Q: What does DFT-PBEsol give for Sc2RuZn4 (space group P4/nmm)?
A: The mean atomic volume is 16 Å3/atom.

Task: estimate the hybrid DFT (HSE06) result for SrCa3Cu2Sb2 (space group P-4m2).
Answer: computed band gap Eg 0.2 eV

Task: estimate the r2SCAN+SOC result for the neutral zinc vacancy (V_Zn) in cubic ZnAgPd2 (space group Fm-3m, No. 225) (32-site supercell).
Answer: DOS near EF (about ±0.4 eV) 0.213 states/eV per atom

Q: What does rVV10 give for the neutral gallium vacancy (V_Ga) (site 1 of 4) in monoclinic ordered GaTe0.25Se0.75 (space group P21/m, No. 11) (32-atom supercell, elemental reference states)?
A: The formation enthalpy is 2.2 eV.

Task: estimate the rVV10 result for a neutral S vacancy (site 8 of 10) in TiSn3NbS10 (space group P3m1) (45-atom cell, from the pure elements).
Answer: formation enthalpy 1.9 eV

Task: estimate the hybrid DFT (HSE06) result for Al4NPAs2 (space group I-42m).
Answer: formation energy per atom -0.7 eV/atom

Task: estimate the HISS result for substitutional tantalum on the zirconium site (Ta_Zr) (11-fold site) in hexagonal Zr7Hf2 (space group P-62m, No. 189) (sublattice concentration 1/21).
Answer: DOS near EF (about ±0.4 eV) 0.771 states/eV per atom

Q: What does hybrid DFT (HSE06) give for tetragonal ZnAu2Y3(1 1 0) surface (space group P4/mmm, No. 123) (slab thickness = 10.1 Å) (remark: doubtful: it includes the strain energy of another functional's geometry)?
A: The surface energy γ is 1.1 J m⁻².

Q: What does r2SCAN+D3(BJ) give for Hf2TiSe4Te2 (space group C2/m)?
A: The computed band gap Eg is 0.0 eV.

Q: What does r2SCAN+rVV10 give for a neutral interstitial hydrogen atom (H_i) in orthorhombic Ni2CoRb2S4 (space group Fmmm, No. 69) (36-atom supercell, elemental reference states) (remark: doubtful: it includes the strain energy of another functional's geometry)?
A: The formation enthalpy is 0.3 eV.

Task: estimate the DFT (r2SCAN) result for monoclinic Sc3As2S (space group C2/m, No. 12).
Answer: bulk modulus B0 95 GPa

Task: estimate the DFT-PBEsol result for rhombohedral Sn2Ir3Ti2(11-20) surface (space group R3m, No. 160) (slab thickness = 8.8 Å).
Answer: DOS near EF (about ±0.2 eV) 0.528 states/eV per atom

Task: estimate the DFT (r2SCAN) result for neutral antisite nickel on the germanium sublattice (Ni_Ge) (9-fold site) in orthorhombic Ni4TiHf2Ge4 (space group Immm, No. 71) (33-site supercell).
Answer: mean outward displacement of first-shell atoms from the defect site -0.063 Å and max. displacement of host atoms 0.506 Å

Task: estimate the HSE12 result for rhombohedral Mg2SeI2 (space group R-3m, No. 166).
Answer: me* 0.42 m_0

Q: What does HSE03 give for the (110) surface of Ag2ZnGeS4 (space group Pmn21) (10.2 Å film)?
A: The IP is 6.1 eV.

Q: What does SOGGA11-X give for Hf substituting for Y in KYSiS4 (space group P21) (1 in 4)?
A: The computed largest energy gap near the Fermi level is 2.811 eV, the computed ε(lowest unoccupied) − ε(highest occupied) is 2.743 eV, the net spin magnetisation per cell is 1 Bohr magnetons and the maximum spin magnetic moment on a single atom is 0.600 Bohr magnetons.

Q: What does optB86b-vdW give for Ti substituting for Hf (site 1 of 2) in Hf4TaSe10 (space group P-1) (1 in 8) (remark: doubtful: it includes the strain energy of another functional's geometry)?
A: The energy of substitution is 0.6 eV.

Q: What does BLYP give for tetragonal FeMnCaSi2(1 0 0) surface (space group I-4m2, No. 119) (slab thickness = 5.8 Å) (remark: doubtful: it includes the strain energy of another functional's geometry)?
A: The surface energy γ is 1.3 J m⁻².

Task: estimate the SevenNet-0 (machine-learned potential) result for orthorhombic BaCaCdAsBi (space group Cmc21, No. 36).
Answer: Voigt–Reuss–Hill shear modulus 6.92 GPa, Young's modulus E in the Hill approximation 19.03 GPa, Poisson's ratio νH in the Hill approximation 0.375, polycrystalline longitudinal sound velocity 2.433 km/s, polycrystalline transverse sound velocity 1.088 km/s and Debye temperature from elastic constants 114.4 K

Task: estimate the DFT-PBEsol result for substitutional nitrogen on the oxygen site (N_O) (site 4 of 8) in monoclinic ZnCdGeO4 (space group Cm, No. 8) (N doping level: 4.17%) (remark: doubtful).
Answer: computed largest energy gap near the Fermi level 0.303 eV

Q: What does HSE12s give for the (110) surface of HgZnTe2 (space group I-42d) (6.7 Å film)?
A: The computed band gap Eg is 2.0 eV.

Q: What does rVV10 give for substitutional niobium on the zirconium site (Nb_Zr) in trigonal ZrY4Si3 (space group P-31m, No. 162) (sublattice concentration 1/4) (remark: doubtful: it includes the strain energy of another functional's geometry)?
A: The energy of substitution is 0.5 eV.

Q: What does SevenNet-l3i5 (machine-learned potential) give for V8Ga4B3C (space group R3m)?
A: The Debye temperature from elastic constants is 385.7 K.

Task: estimate the DFT-PBEsol result for the (11-20) surface of WSiC2 (space group R3m) (9.3 Å film).
Answer: vacuum work function 4.7 eV